{"compound": "Si(100)-(2×1) surface with every surface dimer terminated by one Cl per atom", "system": "etch step (*Ge)(*Si)(*SiCl)SiCl → the surface without it + SiCl2(g) (SiCl2 leaving, with its neighbour's Cl; Ge in place of one of the site's Si neighbours), cell area 1.18 nm²", "method": "r²SCAN+rVV10", "remark": "for the first to leave a perfect terrace", "zero-point correction to the reaction energy (to the separated products) [eV]": -0.13}
{"compound": "beta-Ga2O3", "space_group": "C2/m", "system": "vacancy of Ga, charge +1, spin 1, on the Ga site with 4 O at a mean 1.84 Å, about C1 symmetry, nucleus: Ga with 6 O at 1.91 to 2.17 Å, 4.48 Å from the atom with the most spin", "method": "HSE", "remark": "a lower, rearranged state exists; the state is in doubt", "quadrupole coupling eQVzz/h of ⁶⁹Ga [MHz]": 25.2, "field-gradient asymmetry η": 0.41, "net spin on the atom (in its Voronoi cell) [electrons]": -0.001, "net s spin on the atom (in its PAW sphere) [electrons]": -0.001, "net p spin on the atom (in its PAW sphere) [electrons]": -0.001, "net d spin on the atom (in its PAW sphere) [electrons]": 0.001}
{"compound": "the reaction CH3CH(CH3)OH* → CH3CH(CH3)O* + H* on Mo(110)", "method": "harmonic transition-state theory on r²SCAN+rVV10//rev-vdW-DF2", "remark": "the same calculation in rev-vdW-DF2 missed its lab check on barriers", "log10 of the forward rate constant in s⁻¹ (200 °C)": 11.6, "log10 of the forward rate constant in s⁻¹ (300 °C)": 11.9, "log10 of the forward rate constant in s⁻¹ (400 °C)": 12.1, "log10 of the backward rate constant in s⁻¹ (300 °C, per site at unit coverages)": -3.6, "log10 of the reaction probability per collision from the gas (300 °C)": 0.0}
{"compound": "H2O adsorbed on Ni/Si-terminated NiSi(010) (axes b < a < c)", "method": "optB88-vdW//rev-vdW-DF2", "remark": "the same calculation in rev-vdW-DF2 missed its lab check", "adsorption energy (negative if bound) [eV]": -0.57}
{"compound": "amorphous phase of InGaZnO₄ (270 K/ps quench)", "system": "Zn atom (bonded to 5 O; 2.93 Å from the defect) at interstitial H (charge +1; as a hydroxyl; nearest metals Ga at 2.5 Å, Ga at 2.6 Å, Ga at 2.7 Å, In at 2.8 Å and Zn at 2.8 Å)", "method": "r²SCAN", "remark": "not checked against measurements; a learned potential made the glass; without the cell's charged background, about 0.2 eV higher per unit of positive charge; with the core hole its sign may differ", "initial-state Zn 1s binding-energy shift (relative to its element's mean in the defect-free film) [eV]": -0.15, "initial-state Zn 1s binding-energy shift (relative to the same atom without the defect) [eV]": 0.02}
{"compound": "Σ33 (225)[1-10] symmetric tilt grain boundary in CsCl-type IrAl", "method": "PBEsol + spin-orbit coupling + Landauer transport", "remark": "the same calculation in r2SCAN missed its lab check on pure metals' clean boundaries", "specific resistance [fΩ m²]": 10.0, "mean electron reflection probability [%]": 75.6, "Landauer conductance per area [×10¹⁵ S/m²]": 0.07533}
{"compound": "1T-HfS₂", "space_group": "P-3m1", "system": "phosphorus dopant on a sulfur site, under the most favourable growth conditions for the dopant, Δμ_P = 0 eV and Δμ_S = -1.04 eV relative to the elemental phases", "method": "r²SCAN+rVV10 with HSE06 band edges", "remark": "not checked against measurements", "formation energy with Fermi level at valence band top (charge +3) [eV]": 0.90, "formation energy with Fermi level at valence band top (charge +2) [eV]": 1.31, "formation energy with Fermi level at valence band top (charge 0) [eV]": 1.88, "formation energy with Fermi level at valence band top (charge -1) [eV]": 2.46, "formation energy with Fermi level in mid gap [eV]": 1.53}
{"compound": "butanal adsorbed on amorphous SiO2 with 4.1 F per nm²", "system": "coverage 0.69 per nm², reacted: its O on 1 Si, 1 of its C on 1 O, inserted into a surface bond, and in the surface 1 Si-O bond opened", "method": "rev-vdW-DF2//r²SCAN+rVV10", "remark": "not checked against measurements; one small patch, and a learned potential made the glass; the surface is metastable, as it has a lower form; other products may be lower", "reactive adsorption energy from the gas (negative if exothermic) [eV]": -1.03}